Simulation summary

* GeP₂ (#205), at 16 GPa: r2SCAN meta-GGA DOS near E_F (about ±0.4 eV) 0.162 states/eV per atom